DFT results

1. In3Ga3Al2P8 (No. 6): HSE06 calculated largest gap near E_F 1.899 eV, calculated energy gap between occupied and unoccupied states 1.899 eV
2. CdZnSnSe4 (No. 82), Nb_Sn defect, 1-in-5 replacement: HISS (remark: doubtful) calculated largest gap near E_F 1.306 eV
3. La2YLuO6 (P21/c), Sr substituting for La, 1 in 8: HISS calculated largest gap near E_F 6.648 eV, calculated energy gap between occupied and unoccupied states 0.000 eV, total spin magnetic moment of the cell 1 Bohr magnetons, largest on-site spin moment 0.235 Bohr magnetons
4. In6AlP7 (No. 5), Ga_In defect (site 3 of 3), 1-in-12 replacement: HSE06 calculated largest gap near E_F 1.786 eV, calculated energy gap between occupied and unoccupied states 1.786 eV
5. ordered Ga0.5Al0.5Sb (No. 21), V_Sb^{×} defect (site 1 of 2), simulation box of 24 atoms: HSE06 calculated largest gap near E_F 0.331 eV, calculated energy gap between occupied and unoccupied states 0.000 eV, total spin magnetic moment of the cell 1 Bohr magnetons, largest on-site spin moment 0.115 Bohr magnetons
6. TiGeO4 (No. 65), H_i^{×} defect, simulation box of 24 atoms: HSE06 (remark: doubtful: a hybrid seldom loses a moment, so this one has probably kept a false state from its start) calculated largest gap near E_F 2.843 eV, calculated energy gap between occupied and unoccupied states 0.000 eV, total spin magnetic moment of the cell 0.000 Bohr magnetons, largest on-site spin moment 0.000 Bohr magnetons
7. CaZrSi2O7 (No. 5), Sb_Si defect, 1-in-6 replacement: AM05 (remark: doubtful) calculated largest gap near E_F 1.936 eV
8. CaLaAsSe (No. 160), V_Se^{×} defect, simulation box of 28 atoms: PBEsol (remark: doubtful: the moment doesn't fit the electron count, so bands are partly filled on this k-mesh) calculated largest gap near E_F 0.510 eV, calculated energy gap between occupied and unoccupied states 0.000 eV